{"formula": "S at the Σ13 symmetric tilt grain boundary of hcp Ru with boundary plane (31-40) and tilt axis [0001]", "case": "on the most open Ru site of the GB, 1 solute/0.83 nm²", "xc": "r2SCAN", "remark": "this method missed its lab check", "energy of the segregated solute minus that of the solute on a substitutional site in bulk Ru [eV]": -1.19}
{"formula": "zirconium at the coincidence-lattice interface of ruthenium (0001) with the titanium-terminated (111) face of TiN", "case": "1 solute per 1.01 nm², 16:13 surface unit cell match, twist angle 13.9°, TiN strain 0.3% and 0.3%", "xc": "PBEsol", "remark": "not checked against measurements; an idealized interface, with no sites tried inside the TiN", "min E_seg vs. substitutional solute in bulk Ru (E_seg < 0: segregation favored) [eV]": -0.32}
{"formula": "interfacial Cl at coincident Ru(0001)/TaN(0001) (WC type, N-terminated)", "case": "solute occupying an Ru site 1.0 Å from the interface plane, one per 1.01 nm², surface cells matched 16:13, rotated by 13.9°, TaN strained 2.2% and 2.2%", "xc": "r2SCAN", "remark": "not checked against measurements; an idealized interface, with no sites tried inside the TaN", "energy of the segregated solute minus that of the solute on a substitutional site in bulk Ru [eV]": -0.74}